First-principles data

La2YNbO7 (Ama2) was studied in PBEsol, where its reciprocal of the direction-averaged inverse hole effective mass equals 1.609 m0.
Within PBEsol, InTaS2Se2 (P21/c, #14) is found to have a cell parameter a of 6.306 Å, a lattice parameter b of 6.344 Å, a unit cell dimension c of 6.376 Å and a β (conventional cell) of 95.85 °.
ordered PtGe0.5Si0.5 (Pmc21, #26) was studied in PBE, where its formation energy per atom equals -0.55 eV per atom.
A sheet of As2Te3 (C2/m) (3 layers) was studied in HSE06@PBE, where its valence band maximum below the vacuum level equals 4.96 eV.